DFT results

Within rev-vdW-DF2//r2SCAN+rVV10, the reaction Al(NH3)* + 3 F* → Al vacancy + AlF3(NH3)(g) at a top Al atom (originally bonded to 6 F) on α-AlF3(01-12) at its sixfold site (1.92 nm² cell) (remark: not checked against measurements; a state may be metastable) is found to have a desorption energy of the etching product of 4.83 eV. Within r2SCAN+rVV10, the reaction Ga(C2H5)2* + F* → Ga vacancy + GaF(C2H5)2(g) at a top Ga atom (originally bonded to 5 F) on GaF3 in amorphous form (1.39 nm² cell) (remark: not checked against measurements; a state may be metastable; one site of one small amorphous model) is found to have a desorption energy of the etching product of 2.60 eV. The reaction ZrI3* + F* → Zr vacancy + ZrFI3(g) at a top Zr atom (originally bonded to 6 F; already out on the surface, 6.4 Å from its lattice site) on F-covered monoclinic ZrO2(-111), 18.0 F atoms/nm² (in a rebuilt form of the surface, 1.33 nm² cell) was studied in RPBE//r2SCAN+rVV10 (remark: not checked against measurements; the surface has many rebuilt forms, and lower ones may exist; the surface is metastable, as it has a lower form), where its desorption energy of the etching product equals 0.44 eV. The reaction La(NMe2)* + 2 Cl* → La vacancy + LaCl2(NMe2)(g) at a top La atom (originally bonded to 8 Cl) on (10-10) surface of LaCl3 (1.96 nm² cell) was studied in rev-vdW-DF2//r2SCAN+rVV10 (remark: not checked against measurements), where its desorption energy of the etching product equals 4.29 eV.